Crystal, Space group, System, Functional, Remark, Result
Ga6AlSb7, Imm2, at 1.5 GPa, LDA, doubtful, me* 0.03 mₑ
TiWC, P3m1, "(101̄0) biaxial strain, ε = -2%", PBEsol, -, cell volume per atom 12.0 Å3/atom
Ta2CoCuSn2, P3m1, -, LAK, -, cell volume per atom 17.4 Å3/atom
YRuBi, F4̄3m, -, PBE, -, formation energy -0.28 eV per atom
MnSeO₄, Cmcm, ↑↓↑↓ spin stacking of (001) planes, r²SCAN0, -, calculated VBM–CBM gap 3.83 eV
VSTe, -, sheet, HSE06, -, total magnetic moment per atom 0.33 μ_B/atom
rock-salt TiN, Fm-3m, +3% biaxial strain in the (001) plane, r²SCAN, -, lowest zone-center optical phonon frequency (negative if imaginary) 430.1 1/cm
GeZr₂O₆, C222, -, PBE, -, lowest zone-center optical phonon frequency (negative if imaginary) -36.36 1/cm